Simulation summary

gas-phase reaction BMe2(NSi2H6) → BMe2 + NSi2H6, NSi2H6: disilylamido
functional: a collision-limit estimate on CCSD(T)//PBE0-D3(BJ)
remark: not checked against measurements
log10 of an upper bound on the high-pressure rate constant in s⁻¹ (200 °C): -41.9
log10 of an upper bound on the high-pressure rate constant in s⁻¹ (300 °C): -31.0
log10 of an upper bound on the high-pressure rate constant in s⁻¹ (400 °C): -23.4

fifth transition state in the aqueous cleavage of the Si-N bond of Si(NH2)2F-NHSiH3 (a cluster model of silicon nitride) by HCl, 3 further explicit waters, etchant at 1 mol/L, its parts already together, associative path; at this point: Si-N breaks
functional: B3LYP-D4/C-PCM
Si-N distance (bond to the leaving group): 2.670 Å
magnitude of the imaginary frequency: 117 cm-1

otherwise H-passivated Si(110) surface, reaction Si2H5* + H* → SiH2* + SiH4(g) (elimination from an adsorbed fragment; the group's SiH3 leaves with the other site's H, and its Si atom bonds to that site) at two bonded surface atoms (Si-Si2H5 and Si-H), slab area 1.25 nm² per cell
functional: r²SCAN+rVV10
length of the new Si-Si bond in the product: 2.33 Å

O⁺ fragment ion production via e⁻ + SeOCl → SeCl + O⁺ + 2e⁻ in the gas phase
functional: PBE0-D3(BJ)//ωB97X-D3(BJ)
remark: not checked against measurements
thermochemical threshold energy at 0 K: 17.77 eV